First-principles data

monoclinic MnCl4 (space group C2/c), neutral Mn vacancy, supercell size: 30 atoms
functional: DD-RSH-CAM
remark: doubtful
computed largest gap near EF: 0.999 eV

rhombohedral Sc2BiSe (space group R-3m), Ti at the Sc position, substituted fraction x = 1/14
functional: r2SCAN meta-GGA
substitutional energy: 1.52 eV

monoclinic Hf2TiSnS4Se4 (space group C2/m)
functional: SOGGA
remark: doubtful: it includes the strain energy of another functional's geometry
E_mix (ref. HfTiS2Se2 and HfSnS2Se2, both P2/m): 22.40 meV/atom

tetragonal CaAg2GeSi (space group I4mm), (100) facet, t_film = 4.3 Å
functional: HSE06 hybrid DFT
remark: doubtful: it includes the strain energy of another functional's geometry
surface energy σ: 0.99 J/m2